Calculated properties

r²SCAN+rVV10 run on CuZnCl3 [C2/m] finished: volume = 22.3 Å³ per atom
r2SCAN run on Sc4Ti2Si3N3 [No. 15] finished: volume = 14.1 Å³ per atom